First-principles data

bare TiN(100), reaction Mo(CO)6 → Mo(CO)5* + CO* at a full inhibitor layer of iodoethane (bound by EtI → C2H5* + I*; 1.7 per nm²), less one molecule per cell,, 1.78 nm² cell, gas at 10 Pa by transition-state theory on r²SCAN+rVV10 (remark: not checked against measurements; from a constrained structure, not a true saddle; its electronic state is in doubt; with estimated vibrations) -> activation energy of the reaction from the adsorbed state, from the local Arrhenius slope at 250 °C 0.67 eV, log10(ν / s⁻¹) of the reaction out of the adsorbed state at 250 °C 13.1, log10 of the surface reaction rate constant relative to the adsorbed state, k in s⁻¹, T = 250 °C 6.7, log10 of the reverse rate constant in s⁻¹ at 250 °C 9.5, log10(forward TOF / s⁻¹) at 250 °C, without the back reaction 4.1
bare Ru(0001) surface, reaction HfCl4 → HfCl3* + Cl* at a full inhibitor layer of 1-hexene (bound by BuCHCH2 → C6H11* + ½ H2; 4.4 per nm²), surface cell area 1.57 nm², p = 10 Pa by transition-state theory on rev-vdW-DF2//r²SCAN+rVV10 (remark: not checked against measurements; from a constrained structure, not a true saddle; the inhibitors move aside, over an unknown barrier; the top may be a constrained point on the way into the layer; with estimated vibrations) -> activation energy of the reaction from the adsorbed state, from the local Arrhenius slope at 250 °C 1.34 eV, log10 of the surface reaction rate constant relative to the adsorbed state, k in s⁻¹, T = 250 °C -0.6, log10 of the reverse rate constant in s⁻¹ at 250 °C 2.0, log10(forward TOF / s⁻¹) at 250 °C, without the back reaction -9.9
amorphous HfO₂ at a coverage of 6.7 OH/nm² after conversion of one O-H* site to O-Mo(NMe₂)₃* by Mo(NMe₂)₄ with release of HNMe₂, reaction Mo(NMe2)3* + H2 → MoH(NMe2)2* + HNMe2, surface cell area 1.19 nm², p = 10 Pa by transition-state theory on ωB97M-V//r²SCAN+rVV10 (remark: not checked against measurements; one patch of a glass that a learned potential made; the precursor's own reaction is doubtful) -> activation energy of the reaction from the adsorbed state, from the local Arrhenius slope at 250 °C 0.80 eV, log10 of the surface reaction rate constant relative to the adsorbed state, k in s⁻¹, T = 250 °C 3.5, log10 of the reverse rate constant in s⁻¹ at 250 °C 4.2, Arrhenius activation energy for product desorption into the gas phase at 250 °C 0.74 eV, log10 of the desorption rate constant of the gaseous product in s⁻¹ at 250 °C 10.0, log10 of the probability of reaction per gas-surface collision at 250 °C -9.6
bare Cu(111), reaction SiH3(NSi2H6) → SiH2(NSi2H6)* + H* at a full inhibitor layer of butanethiol (bound by BuSH → C4H9S* + ½ H2; 6.1 per nm²), 1.48 nm² cell, gas at 10 Pa by transition-state theory on optB88-vdW//r²SCAN+rVV10 (remark: not checked against measurements; a surface atom is drawn up, over an unknown barrier; from a constrained structure, not a true saddle; with estimated vibrations) -> activation energy of the reaction from the adsorbed state, from the local Arrhenius slope at 250 °C 2.78 eV, log10 of the surface reaction rate constant relative to the adsorbed state, k in s⁻¹, T = 250 °C -16.8, log10 of the probability of reaction per gas-surface collision at 250 °C -29.3
methylated amorphous SiO2 (a model of SiOCH), with 2.8 Si-CH3 and 1.4 OH per nm², reaction C10H23Si* + H2 → C10H24Si + H* at a full inhibitor layer of (dimethylamino)dimethyl(octyl)silane (bound by SiMe2(nOct)(NMe2) + H* → SiC10H23* + C2H7N; 0.7 per nm²), 1.45 nm² cell, gas at 10 Pa by transition-state theory on r²SCAN+rVV10 (remark: this method missed its lab check on layers' densities and losses; crowded by its periodic images; one patch of a glass that a learned potential made; the slab may have a lower form) -> activation energy of the reaction from the adsorbed state, from the local Arrhenius slope at 250 °C 2.61 eV, log10(ν / s⁻¹) of the reaction out of the adsorbed state at 250 °C 11.0, log10 of the surface reaction rate constant relative to the adsorbed state, k in s⁻¹, T = 250 °C -14.1, log10 of the reverse rate constant in s⁻¹ at 250 °C -2.9, log10 of the probability of reaction per gas-surface collision at 250 °C -27.2
Si(100)-(2×1), with one H on each dimer atom, carrying the product of Si-H* + MoCp2H2 → Si-MoH2(C5H5)* + CpH, reaction MoH2(C5H5)* + H2 → MoH3* + CpH, surface cell area 1.18 nm², p = 10 Pa by transition-state theory on optB88-vdW//r²SCAN+rVV10 (remark: not checked against measurements; a barrierless path may exist; a higher saddle may lie on the way; the precursor's own reaction is doubtful; the saddle covers only part of the step) -> activation energy of the reaction from the adsorbed state, from the local Arrhenius slope at 250 °C 1.42 eV, log10 of the surface reaction rate constant relative to the adsorbed state, k in s⁻¹, T = 250 °C -5.3, log10 of the reverse rate constant in s⁻¹ at 250 °C 2.4, log10(forward TOF / s⁻¹) at 250 °C, without the back reaction -11.4
GaN(0001) with 75% of the surface Ga atoms bearing OH and 25% bearing H₂O, reaction O-H* + MoCl5 → O-MoCl4* + HCl, surface cell area 1.05 nm², p = 10 Pa by transition-state theory on r²SCAN+rVV10 (remark: this method missed its lab check on sticking probabilities; a higher saddle may lie on the way; a lower, reacted state exists; includes a surface proton's move; other bonds change too; the polar slab has an unscreened field; the slab has a lower form) -> activation energy of the reaction from the adsorbed state, from the local Arrhenius slope at 250 °C 1.13 eV, log10(ν / s⁻¹) of the reaction out of the adsorbed state at 250 °C 12.5, log10 of the surface reaction rate constant relative to the adsorbed state, k in s⁻¹, T = 250 °C 1.6
a-Si₃N₄ with 4.3 NH₂/nm² and 4.3 NH/nm², reaction N-H* + Ir(MeCp)(chd) → N-Ir(chd)* + MeCpH (Ir(MeCp)(chd) = (1,3-cyclohexadiene)(methylcyclopentadienyl)iridium), surface cell area 1.16 nm², p = 10 Pa by transition-state theory on HSE06-D3(BJ)//r²SCAN+rVV10 (remark: r2SCAN+rVV10 missed its lab check on sticking probabilities; a higher saddle may lie on the way; its edge-sharing tetrahedra may be unusually reactive; one patch of a glass that a learned potential made; the slab has a lower form) -> activation energy of the reaction from the adsorbed state, from the local Arrhenius slope at 250 °C 1.86 eV, log10 of the surface reaction rate constant relative to the adsorbed state, k in s⁻¹, T = 250 °C -6.0, log10 of the probability of reaction per gas-surface collision at 250 °C -14.9
bare W(110) surface, reaction HfCl4 → HfCl3* + Cl* at a full inhibitor layer of 1-octanethiol (bound by OctSH → C8H17S* + ½ H2; 6.1 per nm²), surface cell area 1.48 nm², p = 10 Pa by transition-state theory on optB88-vdW//r²SCAN+rVV10 (remark: not checked against measurements; a higher saddle may lie on the way; an unconfirmed saddle; with estimated vibrations) -> activation energy of the reaction from the adsorbed state, from the local Arrhenius slope at 250 °C 3.67 eV, log10 of the surface reaction rate constant relative to the adsorbed state, k in s⁻¹, T = 250 °C -24.1, log10 of the reverse rate constant in s⁻¹ at 250 °C 10.5, log10(forward TOF / s⁻¹) at 250 °C, without the back reaction -33.7